Simulation summary

formula & space group & system & method & remark & surface energy per unit area [J m⁻²] & experiment \\
\hline
Co1 Pd1 Si2 & P2$_{1}$, #4 & (001) surface, 9.2-Å-thick slab & revPBE & doubtful: it includes the strain energy of another functional's geometry & 1.14 & - \\
As1 Ga3 Sb2 & P3m1, #156 & (11-20) surface, 4.3-Å-thick slab & PET-OMat-S (machine-learned potential) & - & 0.37 & - \\
AgAl & P-6m2 & (11-20) surface, 10.2 Å film & DFT-PBEsol & - & 1.06 & - \\
ordered In$_{0.5}$Al$_{0.5}$N & R3m, #160 & (11-20) surface, 5.0-Å-thick slab & PET-MAD-S 1.6 (machine-learned potential) & - & 1.72 & - \\
Ta1 W1 & P2/m, #10 & (010) surface, 11.3-Å-thick slab & rev-vdW-DF2 & doubtful: it includes the strain energy of another functional's geometry & 3.15 & - \\
Pb2 Pd1 & I4/mcm, #140 & (101) surface, 4.4-Å-thick slab & PET-OMat-S (machine-learned potential) & - & 0.47 & - \\
fluorite-type AuIn$_{2}$ & - & (110) surface, 4.6-Å-thick slab & DFT (r2SCAN) & - & 0.64 & - \\
MgCd4Se3Te2 & R3m & (11-20) surface, 4.4 Å film & WC & doubtful: it includes the strain energy of another functional's geometry & 0.30 & - \\
Cu3 Zn2 & Immm, #71 & (001) surface, 13.3-Å-thick slab & PET-OMat-S (machine-learned potential) & - & 1.56 & - \\
Ir4 Pd1 & C2/m, #12 & (100) surface, 11.9-Å-thick slab & PET-OMat-S (machine-learned potential) & - & 2.42 & - \\
Fe6 Mn1 & C2/m, #12 & (100) surface, 8.9-Å-thick slab & MEAM (force field) & - & 2.45 & - \\
Te-I & - & (0001) surface, 9.9-Å-thick slab & DFT-PBE & - & 0.32 & - \\
ordered MnS$_{0.5}$Se$_{0.5}$ & P3m1, #156 & (11-20) surface, 8.0-Å-thick slab & PET-OMat-S (machine-learned potential) & not the ground state & 0.37 & - \\
Al1 As3 Ga2 & P3m1, #156 & (11-20) surface, 8.1-Å-thick slab & PET-MAD-S 1.6 (machine-learned potential) & - & 0.73 & - \\
ordered Sn$_{0.5}$Si$_{0.5}$O$_{2}$ & P2$_{1}$, #4 & (100) surface, 4.6-Å-thick slab & DFT-PBE & - & 0.38 & - \\
Al1 In1 N1 Sb1 & P3m1, #156 & (11-20) surface, 3.9-Å-thick slab & PET-OMat-S (machine-learned potential) & - & 0.15 & - \\
In & Im-3m, #229 & (111) surface, 8.8-Å-thick slab & r2SCAN+SOC & - & 0.35 & In (I4/mmm): mean surface energy 0.6 J/m² \\
wurtzite GaSb & P63mc & (11-20) surface, 10.8 Å film & DFT-PBEsol & - & 0.49 & - \\
Mg3 P2 & P-3m1, #164 & (11-20) surface, 12.4-Å-thick slab & DFT (LDA) & doubtful: it includes the strain energy of another functional's geometry & 1.02 & - \\
Co1 Mn2 Ni1 & P4/mmm, #123 & (110) surface, 6.1-Å-thick slab & MACE-MPA-0 (machine-learned potential) & - & 1.84 & - \\
Cu1 Se2 Zn1 & R3m, #160 & (11-20) surface, 7.8-Å-thick slab & DFT (LDA) & doubtful: it includes the strain energy of another functional's geometry & 0.59 & - \\
Pd1 Pt1 Si2 & Pmn2$_{1}$, #31 & (100) surface, 7.1-Å-thick slab & DFT (LDA) & doubtful: it includes the strain energy of another functional's geometry & 1.70 & - \\
Al2 As3 Ga1 & P3m1, #156 & (11-20) surface, 6.0-Å-thick slab & DFT-PBEsol & - & 0.82 & - \\
Mg1 N2 Ta1 & P4/mmm, #123 & (110) surface, 4.4-Å-thick slab & PET-OMAD-S (machine-learned potential) & - & 1.14 & - \\